Simulation summary

- BaPbTi₂O₆ (Pmm2, #25), under uniaxial strain of +2% in the [001] direction: GGA-PBEsol longest distance from Pb to its first shell of neighbours 2.802 Å, mean transverse strain -0.398 %
- lead zirconate (Amm2, #38), under uniaxial strain of -1.5% in the [010] direction: GGA-PBEsol longest distance from Pb to its first shell of neighbours 2.639 Å, mean transverse strain 0.524 %
- BaPbSn₂O₆ (Amm2, #38), ε_biax = +0.8% in the (001) plane: GGA-PBE longest distance from Pb to its first shell of neighbours 2.420 Å, strain normal to the (001) plane -0.506 %
- Ba₃Ti₂PbO₉ (Amm2, #38), at 8 GPa: GGA-PBE longest distance from Pb to its first shell of neighbours 2.154 Å, change in volume -5.586 %